Calculated properties

[r2SCAN] CoWB (space group Pnma, #62): K0 = 357 GPa
[r2SCAN] Pt6Ni2Mo (space group C2/m, #12): Mo 4d orbital occupancy per atom = 5.1, mean energy of the filled molybdenum 4d states measured from the Fermi level = -3.67 eV, Ni 3d orbital occupancy per atom = 8.8, mean energy of the filled nickel 3d states measured from the Fermi level = -1.60 eV, Pt 5d orbital occupancy per atom = 8.9, mean energy of the filled platinum 5d states measured from the Fermi level = -3.89 eV